Computed values

Formula; Space group; System; Functional; Surface energy [J/m²]
Ta₃Si₂(201) surface; P4/mbm, No. 127; -; r2SCAN; 2.16
Gd3MgO; Pm-3m; (111) surface; r2SCAN; 0.90